First-principles data

Compound  Case  Functional  Remark  ²⁹Si HFC Axx (principal value of smallest magnitude) [MHz]  Intermediate-magnitude principal value of the ²⁹Si hyperfine tensor [MHz]  Largest-magnitude principal component of A(²⁹Si) [MHz]
diamond cubic elemental silicon  Zn at a substitutional site neighboring Ge at a substitutional site, charge 0, spin 1, about Cs symmetry, nucleus: Si with 1 Zn at 2.33 Å and 3 Si at 2.34 Å, 3.98 Å from the atom with the most spin  hybrid DFT (HSE06)  the ground state is unsure; rough, as it's sensitive to the k-mesh; the isotropic part lacks core polarization  9.85  9.87  11.9